Calculated properties

With r2SCAN+rVV10, we obtain for Ba2CoB2O6 (C2/m) (remark: not the ground state) a net magnetization of 0.27 μ_B/atom.